Compound, Symmetry, Method, ΔE_mix vs. R3m ZrSHBr and R3m TiSHBr [meV atom⁻¹]
Br3H3S3Ti2Zr, Cm, LDA, 12.66